Calculated properties

According to r²SCAN+U, Fe(SeO3)2 (space group P21/c) has a bulk elastic modulus of 28 GPa.
According to r2SCAN, AsHf<sub>2</sub>PS<sub>2</sub> (space group Imm2, #44) has a bulk elastic modulus of 120 GPa.
According to r²SCAN+rVV10, C12H14CuN4O4 (space group Fdd2) has a bulk elastic modulus of 14 GPa.
According to r2SCAN, intermetallic MnRhPtAl (space group I-4m2, #119) has a bulk elastic modulus of 198 GPa.
According to r2SCAN, barium copper ruthenium oxide (Ba<sub>2</sub>CuRuO<sub>6</sub>) (space group I4/mmm, #139) has a bulk elastic modulus of 126 GPa.
According to r2SCAN, intermetallic LaPt<sub>4</sub>In<sub>6</sub> (space group I-42m, #121) has a bulk elastic modulus of 107 GPa.
According to r2SCAN, CaInSn (space group P63/mmc) has a bulk elastic modulus of 42 GPa.
According to r²SCAN+rVV10, MgInBr3 (space group Pnma) has a bulk elastic modulus of 21 GPa.
According to r2SCAN, intermetallic SrMgAu<sub>4</sub>Al<sub>2</sub> (space group R-3m, #166) has a bulk elastic modulus of 78 GPa.
At the r2SCAN level, SrCoPdAs2 (space group I-4m2) shows a bulk elastic modulus of 68 GPa.
According to r²SCAN+rVV10, strontium calcium telluride (Sr<sub>5</sub>CaTe<sub>6</sub>) (space group C2/m, #12) has a bulk elastic modulus of 37 GPa.
According to r2SCAN, zirconium aluminum carbide (ZrAl<sub>4</sub>C<sub>4</sub>) (space group P-3m1, #164) has a bulk elastic modulus of 185 GPa.